Computed values

polar orthorhombic ZrO$_2$, Au$_\text{Zr}$ center
functional: DD-RSH-CAM
highest thermodynamically stable charge state: 1 e
minimum stable charge q$_{min}$: -3 e

ordered In$_{0.125}$Al$_{0.875}$N (Cm), O$_\text{i}$ center, an ordered alloy
functional: r²SCAN with HSE06 band edges
remark: a lower state may be missing; a further charge may be stable
highest thermodynamically stable charge state: 1 e
minimum stable charge q$_{min}$: -2 e

α-BeO, Co$_\text{i}$ center
functional: DD-RSH-CAM
remark: a lower state may be missing; a further charge may be stable; this method missed its lab check
highest thermodynamically stable charge state: 3 e
minimum stable charge q$_{min}$: -3 e

ordered Hf$_{0.5}$Zr$_{0.5}$O$_2$ (P$\bar{1}$), Er$_\text{Hf}$ center, an ordered alloy
functional: DD-RSH-CAM
remark: this method missed its lab check
highest thermodynamically stable charge state: 1 e
minimum stable charge q$_{min}$: -1 e

m-HfO$_2$, Fe$_\text{i}$ center
functional: DD-RSH-CAM
remark: a lower state may be missing; the carriers may be the host's own; a charge may not be stable; a further charge may be stable; this method missed its lab check
highest thermodynamically stable charge state: 4 e

sinoite (Si$_2$ON$_2$), As$_\text{Si}$ center
functional: DD-RSH-CAM
remark: this method missed its lab check
highest thermodynamically stable charge state: 1 e

bixbyite In$_2$O$_3$, Ce$_\text{In}$ center, on the 24d site with 6 O neighbours at a mean 2.19 Å
functional: HSE
remark: a lower state may be missing; a further charge may be stable; not checked against measurements
highest thermodynamically stable charge state: 1 e
minimum stable charge q$_{min}$: 0.00 e

hexagonal BN, Li$_\text{i}$ center
functional: HSE
remark: a lower state may be missing; a further charge may be stable; this method missed its lab check
highest thermodynamically stable charge state: 1 e
minimum stable charge q$_{min}$: 0.00 e

β-Si$_3$N$_4$, Pt$_\text{Si}$ center
functional: DD-RSH-CAM
remark: a charge may not be stable; the carriers may be the host's own
highest thermodynamically stable charge state: 2 e

alpha-Ga$_2$O$_3$, Hf$_\text{Ga}$ center
functional: r²SCAN with HSE06 band edges
remark: a further charge may be stable; this method missed its lab check
highest thermodynamically stable charge state: 1 e
minimum stable charge q$_{min}$: 0.00 e

c-BAs, Ru$_\text{i}$ center
functional: DD-RSH-CAM
remark: a lower state may be missing; this method missed its lab check
highest thermodynamically stable charge state: 1 e

4H-SiC (P6$_3$mc), Ir$_\text{C}$ center, on the 2a site with 4 Si neighbours at a mean 1.89 Å
functional: DD-RSH-CAM
remark: a further charge may be stable
highest thermodynamically stable charge state: 1 e
minimum stable charge q$_{min}$: -1 e

AlAs, P$_\text{Al}$ center
functional: HSE
highest thermodynamically stable charge state: 2 e
minimum stable charge q$_{min}$: -1 e

2H-WSe2 (P63/mmc), Li on W's site
functional: DD-RSH-CAM
remark: a lower state may be missing
highest thermodynamically stable charge state: 0.00 e

ZnSe, Cu$_\text{i}$ center
functional: HSE
remark: a lower state may be missing; this method missed its lab check
highest thermodynamically stable charge state: 1 e
minimum stable charge q$_{min}$: 0.00 e

N substituting for S in free-standing monolayer 2H-MoS$_2$
functional: dielectric-dependent range-separated hybrid r²SCAN
q$_{max}$ (stable charge states): 1 e
most negative thermodynamically stable charge: -1 e